Relaxed structures from a DFT study of C at the coincidence interface of Ir(111) with N-terminated WC-type TaN(0001)

They can include metastable forms and reference structures, such as a clean host or a free molecule. Learned potentials proposed many of the starting structures, and made any amorphous part.

A slab (CIr93N52Ta39), relaxed in r2SCAN with the first 42 atoms held:
185
Lattice="10.8748 0 0 -5.4374 9.4178 0 0 0 33.91" pbc="T T F"
Ta 2.518 2.429 13.333
Ta 5.437 3.144 13.303
Ta 8.373 3.817 13.319
Ta 0.431 4.548 13.342
Ta 3.359 5.335 13.327
Ta 6.307 6.026 13.291
Ta -1.634 6.714 13.327
Ta -3.7 8.926 13.334
Ta 4.614 0.254 13.359
Ta 7.546 0.942 13.377
Ta -0.363 1.655 13.379
Ta 1.271 7.481 13.382
Ta 4.24 8.224 13.37
N 5.052 4.891 14.431
N -2.933 5.482 14.431
N 1.413 1.151 14.546
N 4.171 2.059 14.496
N 7.041 2.669 14.458
N -0.926 3.288 14.507
N 2.119 4.188 14.505
N -0.013 6.172 14.508
N 3.01 7.044 14.493
N 6.004 7.678 14.458
N -2.02 8.349 14.47
N 9.274 0.473 14.604
N 0.789 9.212 14.569
Ir 5.238 0.463 16.293
Ir -0.283 5.341 16.341
Ir 3.671 7.456 16.347
Ir 2.227 0.54 16.417
Ir 7.886 0.484 16.431
Ir 10.448 0.524 16.398
Ir 3.841 2.701 16.404
Ir 6.597 2.845 16.402
Ir -1.568 2.986 16.433
Ir 2.414 5.045 16.368
Ir 5.122 5.132 16.416
Ir -3.023 5.276 16.419
Ir 6.372 7.576 16.43
Ir -1.763 7.695 16.357
Ir 1.035 7.58 16.478
Ir 1.052 2.857 16.555
C 0.939 8.891 5.031
N 0.854 9.196 6.193
N 9.223 0.453 6.52
N 1.256 1.201 6.542
N 4.233 1.918 6.5
N 7.091 2.629 6.499
N -0.797 3.391 6.542
N 2.133 4.069 6.533
N 5.035 4.844 6.482
N -2.926 5.514 6.486
N 0.008 6.275 6.506
N 2.974 7.03 6.506
N 5.912 7.709 6.498
N -2.043 8.406 6.504
Ta 5.449 3.138 7.428
Ta -1.656 6.726 7.436
Ta -0.435 1.69 7.54
Ta 2.548 2.353 7.528
Ta 8.402 3.798 7.515
Ta 0.485 4.605 7.526
Ta 3.331 5.316 7.511
Ta 6.298 6.021 7.463
Ta 4.225 8.201 7.458
Ta -3.71 8.953 7.521
Ta 4.55 0.238 7.577
Ta 7.608 1.003 7.585
Ta 1.3 7.406 7.575
N 0.861 9.167 9.007
N 9.224 0.513 9.12
N 1.281 1.194 9.118
N 4.168 1.892 9.102
N 7.18 2.631 9.103
N -0.812 3.357 9.117
N 2.111 4.099 9.109
N 5.039 4.817 9.065
N -2.89 5.542 9.066
N 0.071 6.251 9.106
N 2.926 6.97 9.107
N 5.873 7.728 9.078
N -2.082 8.481 9.105
Ta 5.462 3.121 10.431
Ta 6.299 6.028 10.43
Ta -1.64 6.755 10.44
Ta 4.625 0.231 10.467
Ta 7.555 0.952 10.479
Ta -0.388 1.677 10.492
Ta 2.528 2.407 10.473
Ta 8.396 3.85 10.459
Ta 0.442 4.572 10.474
Ta 3.369 5.302 10.459
Ta 1.281 7.477 10.476
Ta 4.202 8.203 10.461
Ta -3.743 8.926 10.468
N 5.041 4.825 11.828
N -2.899 5.543 11.831
N 9.235 0.462 11.907
N 1.29 1.194 11.88
N 4.207 1.928 11.863
N 7.129 2.626 11.857
N -0.817 3.352 11.877
N 2.104 4.107 11.867
N 0.026 6.269 11.879
N 2.943 7.004 11.878
N 5.883 7.717 11.851
N -2.051 8.445 11.86
N 0.86 9.167 11.911
Ir 2.423 2.053 18.638
Ir 5.157 2.052 18.586
Ir 7.867 2.094 18.606
Ir 1.047 4.442 18.623
Ir 3.784 4.391 18.592
Ir 6.495 4.429 18.581
Ir -1.67 4.474 18.61
Ir 2.4 6.744 18.591
Ir -3.052 6.805 18.591
Ir -0.338 6.805 18.605
Ir 5.099 6.753 18.591
Ir -4.439 9.128 18.623
Ir -1.695 9.149 18.572
Ir 1.053 9.142 18.603
Ir 3.757 9.119 18.612
Ir -0.323 2.085 18.655
Ir 1.048 1.29 20.845
Ir 3.769 1.277 20.81
Ir 6.479 1.28 20.815
Ir 9.193 1.285 20.831
Ir 2.412 3.635 20.812
Ir 5.13 3.635 20.814
Ir 7.84 3.643 20.815
Ir -0.312 3.659 20.834
Ir -1.68 6.007 20.829
Ir 1.048 5.995 20.83
Ir 3.758 5.986 20.813
Ir 6.477 5.995 20.813
Ir -3.033 8.35 20.826
Ir 2.396 8.346 20.811
Ir 5.105 8.344 20.826
Ir -0.315 8.353 20.833
Ir 5.13 0.495 23.044
Ir 7.841 0.494 23.044
Ir 3.767 2.859 23.042
Ir 6.481 2.858 23.043
Ir 2.393 5.216 23.045
Ir 5.121 5.203 23.041
Ir 7.841 5.215 23.044
Ir 3.761 7.558 23.035
Ir 6.484 7.559 23.05
Ir 2.413 0.511 23.057
Ir 10.558 0.495 23.068
Ir 1.053 2.859 23.062
Ir 9.196 2.855 23.054
Ir -0.315 5.207 23.06
Ir -1.682 7.577 23.063
Ir 1.039 7.566 23.068
Ir -0.301 2.072 25.234
Ir 7.817 2.061 25.238
Ir -1.662 4.434 25.235
Ir -3.018 6.791 25.241
Ir 5.103 6.761 25.236
Ir -4.382 9.146 25.234
Ir 3.757 9.127 25.225
Ir 2.422 2.081 25.254
Ir 5.122 2.074 25.272
Ir 3.765 4.425 25.27
Ir 6.449 4.406 25.276
Ir 1.038 4.471 25.287
Ir -0.316 6.783 25.293
Ir 2.349 6.776 25.285
Ir -1.638 9.113 25.291
Ir 1.012 9.091 25.295
Ir 1.074 1.306 27.417
Ir 3.799 1.292 27.379
Ir 6.442 1.277 27.384
Ir 9.206 1.298 27.416
Ir -0.348 3.606 27.393
Ir 7.855 3.605 27.386
Ir 2.425 3.673 27.376
Ir -1.806 5.92 27.382
Ir 3.736 5.96 27.381
Ir 6.456 6.026 27.386
Ir -3.083 8.338 27.395
Ir 5.132 8.347 27.414
Ir 2.517 8.414 27.384

A slab (CIr93N52Ta39), relaxed in r2SCAN with the first 42 atoms held:
185
Lattice="10.8748 0 0 -5.4374 9.4178 0 0 0 33.91" pbc="T T F"
Ta 2.518 2.429 13.333
Ta 5.437 3.144 13.303
Ta 8.373 3.817 13.319
Ta 0.431 4.548 13.342
Ta 3.359 5.335 13.327
Ta 6.307 6.026 13.291
Ta -1.634 6.714 13.327
Ta -3.7 8.926 13.334
Ta 4.614 0.254 13.359
Ta 7.546 0.942 13.377
Ta -0.363 1.655 13.379
Ta 1.271 7.481 13.382
Ta 4.24 8.224 13.37
N 5.052 4.891 14.431
N -2.933 5.482 14.431
N 1.413 1.151 14.546
N 4.171 2.059 14.496
N 7.041 2.669 14.458
N -0.926 3.288 14.507
N 2.119 4.188 14.505
N -0.013 6.172 14.508
N 3.01 7.044 14.493
N 6.004 7.678 14.458
N -2.02 8.349 14.47
N 9.274 0.473 14.604
N 0.789 9.212 14.569
Ir 5.238 0.463 16.293
Ir -0.283 5.341 16.341
Ir 3.671 7.456 16.347
Ir 2.227 0.54 16.417
Ir 7.886 0.484 16.431
Ir 10.448 0.524 16.398
Ir 3.841 2.701 16.404
Ir 6.597 2.845 16.402
Ir -1.568 2.986 16.433
Ir 2.414 5.045 16.368
Ir 5.122 5.132 16.416
Ir -3.023 5.276 16.419
Ir 6.372 7.576 16.43
Ir -1.763 7.695 16.357
Ir 1.035 7.58 16.478
Ir 1.052 2.857 16.555
C 4.62 6.519 6.076
N 4.958 5.192 6.292
N 3.303 6.889 6.313
N 5.602 7.473 6.303
N 9.206 0.496 6.534
N 1.223 1.148 6.485
N 4.198 1.966 6.5
N 7.129 2.715 6.484
N -0.806 3.37 6.49
N 2.114 4.063 6.52
N -2.871 5.553 6.51
N 0.097 6.243 6.486
N -2.099 8.409 6.502
N 0.908 9.141 6.517
Ta 4.626 0.235 7.511
Ta 7.479 0.99 7.505
Ta -0.388 1.684 7.486
Ta 2.535 2.322 7.485
Ta 5.456 3.116 7.537
Ta 8.393 3.848 7.471
Ta 0.445 4.582 7.485
Ta -1.576 6.792 7.481
Ta -3.727 8.916 7.543
Ta 3.276 5.197 7.585
Ta 6.441 5.997 7.572
Ta 1.29 7.484 7.557
Ta 4.163 8.338 7.6
N 5.043 4.796 9.038
N 5.899 7.734 9.049
N 9.232 0.475 9.132
N 1.312 1.184 9.09
N 4.219 1.906 9.094
N 7.105 2.613 9.087
N -0.809 3.362 9.084
N 2.104 4.102 9.115
N -2.9 5.531 9.103
N 0.026 6.306 9.088
N 2.931 7.008 9.064
N -2.062 8.461 9.095
N 0.85 9.158 9.11
Ta 5.455 3.124 10.446
Ta 8.39 3.841 10.448
Ta 6.297 6.026 10.442
Ta 4.626 0.231 10.471
Ta 7.554 0.948 10.48
Ta -0.387 1.676 10.475
Ta 2.534 2.407 10.46
Ta 0.44 4.577 10.461
Ta 3.365 5.31 10.457
Ta -1.646 6.752 10.453
Ta 1.279 7.481 10.479
Ta 4.211 8.201 10.476
Ta -3.732 8.925 10.458
N 5.033 4.83 11.833
N -2.9 5.532 11.835
N 9.24 0.466 11.908
N 1.288 1.196 11.87
N 4.201 1.931 11.866
N 7.13 2.626 11.856
N -0.814 3.352 11.864
N 2.099 4.106 11.861
N 0.028 6.266 11.878
N 2.944 7.003 11.88
N 5.888 7.72 11.854
N -2.055 8.445 11.863
N 0.864 9.166 11.911
Ir 2.421 2.054 18.638
Ir 5.155 2.053 18.586
Ir 7.865 2.095 18.606
Ir 1.045 4.443 18.623
Ir 3.782 4.393 18.592
Ir 6.494 4.43 18.581
Ir -1.671 4.475 18.61
Ir 2.399 6.745 18.591
Ir -3.053 6.805 18.591
Ir -0.339 6.806 18.604
Ir 5.098 6.755 18.591
Ir -4.441 9.129 18.623
Ir -1.696 9.15 18.572
Ir 1.052 9.143 18.603
Ir 3.756 9.12 18.612
Ir -0.324 2.086 18.655
Ir 1.045 1.292 20.845
Ir 3.766 1.278 20.811
Ir 6.476 1.281 20.814
Ir 9.19 1.287 20.831
Ir 2.409 3.636 20.812
Ir 5.126 3.636 20.815
Ir 7.837 3.645 20.815
Ir -0.315 3.661 20.834
Ir -1.684 6.009 20.829
Ir 1.044 5.996 20.829
Ir 3.755 5.988 20.813
Ir 6.474 5.996 20.813
Ir 2.393 8.348 20.81
Ir 5.102 8.345 20.827
Ir -3.036 8.351 20.826
Ir -0.319 8.354 20.833
Ir 5.125 0.498 23.044
Ir 7.837 0.496 23.044
Ir 3.763 2.862 23.043
Ir 6.477 2.861 23.043
Ir 2.388 5.218 23.045
Ir 5.116 5.205 23.041
Ir 7.836 5.218 23.044
Ir 3.757 7.561 23.035
Ir 6.479 7.561 23.05
Ir 2.409 0.514 23.057
Ir 10.554 0.498 23.068
Ir 1.048 2.861 23.062
Ir 9.191 2.858 23.054
Ir -0.319 5.209 23.06
Ir -1.686 7.58 23.064
Ir 1.034 7.568 23.068
Ir -0.306 2.075 25.234
Ir 7.811 2.064 25.238
Ir -1.667 4.437 25.235
Ir -3.023 6.794 25.241
Ir 5.098 6.764 25.236
Ir -4.387 9.149 25.234
Ir 3.752 9.13 25.225
Ir 2.417 2.084 25.254
Ir 5.117 2.077 25.272
Ir 3.76 4.428 25.27
Ir 6.444 4.409 25.276
Ir 1.033 4.474 25.287
Ir -0.321 6.786 25.293
Ir 2.343 6.779 25.285
Ir -1.643 9.116 25.292
Ir 1.006 9.094 25.295
Ir 1.068 1.309 27.417
Ir 3.793 1.294 27.379
Ir 6.436 1.28 27.384
Ir 9.201 1.301 27.416
Ir -0.353 3.61 27.393
Ir 7.85 3.608 27.386
Ir 2.418 3.676 27.376
Ir -1.812 5.923 27.382
Ir 3.73 5.963 27.381
Ir 6.451 6.029 27.386
Ir -3.089 8.341 27.396
Ir 2.512 8.417 27.384
Ir 5.127 8.35 27.414
